First-principles data

HSE06 hybrid DFT predicts that a (001) film of ScZr2Fe (about 8 Å thick (on the ordered crystal's own axes), with Ru for the outermost Fe) has an electron work function of 3.61 eV.